{"formula": "monoclinic HfO2", "sg": "P21/c", "case": "Li_i–Ba_Hf pair", "xc": "HSE06", "remark": "some electrons of Li_i(-1) may be the host's own", "pairing energy (n-type limit, EF = Ec, positive means attraction) [eV]": 0.18}
{"formula": "monoclinic ZrO2", "case": "Ti_Zr–Ga_Zr pair", "xc": "HSE06", "pairing energy ((Ga_Zr-Ti_Zr)[0] formed from Ga_Zr[0] + Ti_Zr[0], positive means attraction) [eV]": 0.18, "pairing energy ((Ga_Zr-Ti_Zr)[−1] formed from Ga_Zr[−1] + Ti_Zr[0], positive means attraction) [eV]": 0.14, "pairing energy ((Ga_Zr-Ti_Zr)[−2] formed from Ga_Zr[−1] + Ti_Zr[−1], positive means attraction) [eV]": -0.10, "pairing energy ((Ga_Zr-Ti_Zr)[−3] formed from Ga_Zr[−1] + Ti_Zr[−2], positive means attraction) [eV]": -0.17}
{"formula": "4H-SiC", "sg": "P63mc", "case": "Cl_C–As_Si pair", "xc": "r2SCAN", "remark": "As_Si–Cl_C(+4) may not be converged", "pairing energy ((As_Si-Cl_C)[+4] formed from As_Si[+1] + Cl_C[+3], positive means attraction) [eV]": -1.99}
{"formula": "wurtzite ZnO", "sg": "P63mc", "case": "Cu on Zn's site next to N on O's site", "xc": "HSE06", "pairing energy (EF = Ev + Eg/2, positive means attraction) [eV]": 0.43, "pairing energy (n-type limit, EF = Ec, positive means attraction) [eV]": 0.31, "pairing energy (neutral pair from neutral constituents, positive means attraction) [eV]": 0.43}